DFT results

HSE06@PBE predicts that a nanosheet of GaSe has a computed smallest direct gap of 3.118 eV.
PET-MAD-S 1.6 (machine-learned potential) predicts that hexagonal close-packed Ag (initially HCP) has an energy relative to the P63/mmc structure of 4.80 meV/atom.
r²SCAN predicts that monoclinic Zr3Si3N8 (space group C2, #5) has a volume of 11.9 Å³/atom.
PBE predicts that trigonal FePtNi (space group P3m1, #156) (keeping the FeCoNi lattice) has a density of states within about 0.2 eV of the Fermi level of 0.903 states/eV per atom, a mean Fermi velocity of 3.852 10⁵ m/s, a spin polarisation near the Fermi level of -17.30 % and a largest spin moment on one atom of 2.422 μB.